DFT results

M06 predicts that Mg<sub>2</sub>Al<sub>2</sub>S<sub>3</sub>Te<sub>2</sub> (space group P-3m1) (-2.4% (0001) biaxial strain, out-of-plane dimension fixed) has a theoretical band gap E<sub>g</sub> of 3.4 eV.

r²SCAN gives Pt<sub>4</sub>InGa<sub>3</sub>Ge<sub>4</sub> (space group P-43m) a theoretical density of 10.54 g cm⁻³, a ⟨d<sub>NN</sub>⟩ of 2.585 angstrom, a length of lattice vector a of 6.034 angstrom and an In-site bond length averaged over the 4 nearest neighbours of 2.699 angstrom.